DFT results

Formula; Case; Theory; Remark; Result
α-cristobalite SiO₂(101) surface with 4.9 single silanol groups per nm²; band of the O-H stretch of OH bonded to Si (2 modes per cell) at the reacting site before the step O-SiMe3* + [AlMe2(OiPr)]2 → O-Al2Me3(OiPr)2* + SiMe4 (earlier: SiMe3(NMe2) binds at O-H and loses NMe2 as HNMe2), lateral cell size 1.6 nm²; r²SCAN+rVV10; -; "average length of the stretching bonds 0.963 Å; bond-parallel Cartesian force constant k∥ between the two bonded atoms 49.0 eV/Å²"
a-Si₃N₄ with 4.3 NH₂ sites/nm² and 4.3 NH sites/nm²; "band of the symmetric C-H stretch of CH3 bonded to N (mixed with the C-H stretch of CH3 bonded to N; the lower in wavenumber of 2 such; 4 modes per cell) at the reacting site after the step N-H* + Hf(NMe2)4 → N-Hf(NMe2)3* + HNMe2, lateral cell size 1.2 nm²"; r²SCAN+rVV10; "one small patch, and a learned potential made the glass; the product may have lower forms"; "average length of the stretching bonds 1.103 Å; bond-parallel Cartesian force constant k∥ between the two bonded atoms 26.8 eV/Å²; band composition (share of the assigned motion) 74 %"
amorphous InGaZnO4 with 6.9 OH per nm²; "band of the Si-N stretch of N bonded to two C and Si (mixed with the symmetric N-C stretch of CH3 bonded to N; one mode per cell) at the reacting site before the step O-H* + O-SiMe2(NMe2)* → (O)2SiMe2* + HNMe2 (earlier: SiMe2(NMe2)2 binds at O-H and loses NMe2 as HNMe2), 1.2 nm² cell"; r²SCAN+rVV10; one small patch, and a learned potential made the glass; "average length of the stretching bonds 1.783 Å; bond-parallel Cartesian force constant k∥ between the two bonded atoms 14.3 eV/Å²; band composition (share of the assigned motion) 48 %"
pristine Ru(0001); band of the symmetric C-H stretch of CH3 bonded to O (one mode per cell) at the reacting site before the step OMe* → O* + CH3* (earlier: OMe is adsorbed alone), lateral cell size 1.0 nm²; rev-vdW-DF2; -; average length of the stretching bonds 1.102 Å
(111)-oriented silicon with hydrogen surface termination outside the reaction site; band of the Si-H stretch of SiH bonded to two Cl and Si (one mode per cell) at the reacting site after the step SiHCl3(g) → SiHCl2* + Cl* (at two neighbouring top atoms (bare Si and bare Si)), lateral cell size 1.2 nm²; rev-vdW-DF2; the product may have lower forms; average length of the stretching bonds 1.492 Å
bare Ir(111); band of the antisymmetric C-H stretch of CH3 bonded to Si (6 modes per cell) at the reacting site before the step SiMe3* → SiMe2* + Me* (earlier: SiMe3(NMe2) dissociates at its bond to NMe2), 1.0 nm² cell; rev-vdW-DF2; -; average length of the stretching bonds 1.104 Å
hydroxylated α-Al2O3(1-102), with 4.1 terminal OH and 4.1 bridging OH per nm²; band of the Al-O stretch of OH bonded to Al (5 modes per cell), 1.2 nm² cell; GGA-PBEsol; -; average length of the stretching bonds 1.811 Å
aminated monoclinic-phase HfO₂(001) surface with 3.8 nm⁻² bridging NH₂ plus 3.8 nm⁻² bridging OH; band of the O-H stretch of hydrogen-bonded OH bonded to two Hf (one mode per cell) at the reacting site after the step N-H* + SiMe3(NMe2) → N-SiMe3* + HNMe2, lateral cell size 1.1 nm²; rev-vdW-DF2; the product may have lower forms; average length of the stretching bonds 1.015 Å